Simulation summary

Sc5Sb4S [I4/mmm], (001)-oriented surface; r2SCAN (remark: on the first side of (001), N next to Sc, H to Sb and Sc); E_ads(dissociated NH3, adjacent fragments, r2SCAN): 0.80 eV
LiCuMnO4 [Imma], (110)-oriented surface; r2SCAN (remark: on (110), N next to Mn, H to O); E_ads(dissociated NH3, adjacent fragments, r2SCAN): -0.56 eV
Ta4AlC3 MAX phase, (10-10)-oriented surface; r2SCAN (remark: on (10−10), N next to Ta, H to Al and Ta); E_ads(dissociated NH3, adjacent fragments, r2SCAN): -1.26 eV
Zr3NbC2N2 [R-3m], (01-18)-oriented surface; r2SCAN (remark: on (01−18), N next to Zr, H to N); E_ads(dissociated NH3, adjacent fragments, r2SCAN): -0.31 eV
ScTi4N5 [Immm], (010)-oriented surface; r2SCAN (remark: on (010), N next to Ti, H to N); E_ads(dissociated NH3, adjacent fragments, r2SCAN): -0.03 eV
ZrCu5B2 [Immm], (103)-oriented surface; r2SCAN (remark: on (103), N next to Cu and Zr, H to B and Zr); E_ads(dissociated NH3, adjacent fragments, r2SCAN): -1.68 eV
BaZnIn3 [I4mm], (001)-oriented surface; r2SCAN (remark: on the Ba side of (001), N next to Ba, H to In); E_ads(dissociated NH3, adjacent fragments, r2SCAN): -0.30 eV
Sc4Sb3Se [Cmmm], (201)-oriented surface; r2SCAN (remark: on (201), next to Sc); E_ads(dissociated NH3, adjacent fragments, r2SCAN): 0.20 eV
Ba5In2Sb6 [Pbam], (041)-oriented surface; r2SCAN (remark: on (041), N next to Ba, H to Sb); E_ads(dissociated NH3, adjacent fragments, r2SCAN): -0.30 eV
Ba7In3O2 [I4/mmm], (001)-oriented surface; r2SCAN (remark: on (001), next to Ba and In); E_ads(dissociated NH3, adjacent fragments, r2SCAN): -0.74 eV
Fe2Co13 [P-1], (-113)-oriented surface; r2SCAN (remark: on (−113), nearest to Co and Fe); E_ads(dissociated NH3, adjacent fragments, r2SCAN): -1.07 eV
Th5Pb3 [P63/mcm], (10-12)-oriented surface; r2SCAN (remark: on (10−12), N next to Th, H to Pb and Th); E_ads(dissociated NH3, adjacent fragments, r2SCAN): -1.76 eV
LaGe [Pnma], (001)-oriented surface; r2SCAN (remark: on (001), N next to La, H to Ge); E_ads(dissociated NH3, adjacent fragments, r2SCAN): -1.23 eV
Nb4O5 [Cmmm], (010)-oriented surface; r2SCAN (remark: on (010), N next to Nb, H to O); E_ads(dissociated NH3, adjacent fragments, r2SCAN): 0.55 eV